{"compound": "Pb2Ti3O8", "space_group": "#12", "system": "interstitial Pb diffusion, ion charge: 2, path: the easiest", "method": "r²SCAN+rVV10 on a learned potential's paths", "migration barrier [eV]": 0.42}
{"compound": "Y2O3", "space_group": "#206", "system": "interstitial Cl diffusion, bixbyite, singly negative", "method": "r2SCAN", "migration barrier (in all three dimensions) [eV]": 1.96}
{"compound": "SiC", "system": "diffusion of C-site B via C vacancies, 4H, singly positive", "method": "RPA+ on r²SCAN's orbitals", "remark": "this method missed its lab check", "migration barrier (within the (0 0 1) plane) [eV]": 5.23}
{"compound": "BN", "space_group": "#194", "system": "interstitial Br diffusion, hexagonal, singly positive", "method": "r2SCAN", "migration barrier (within the (0 0 1) plane) [eV]": 0.18}
{"compound": "La2IrAg", "space_group": "P21/m", "system": "La migration by the interstitial mechanism, path: the easiest", "method": "r²SCAN on a learned potential's paths", "migration barrier [eV]": 0.49}
{"compound": "AlN", "system": "interstitial Pt diffusion, wurtzite, net charge 0", "method": "RPA+ on r²SCAN's orbitals", "remark": "this method missed its lab check", "migration barrier (within the (0 0 1) plane) [eV]": 1.36}
{"compound": "WS2", "system": "interstitial F diffusion, bulk 2H, singly negative", "method": "r2SCAN", "remark": "r2SCAN's barrier changed by -0.12 eV from the smaller supercell to the larger, so it may not be converged in the cell's size; this method missed its lab check", "migration barrier (within the (0 0 1) plane) [eV]": 1.29}
{"compound": "La5Nb2O12", "space_group": "#12", "system": "La vacancy diffusion, ion charge: 3, path: the easiest", "method": "HSE06 on a learned potential's paths", "migration barrier [eV]": 2.53}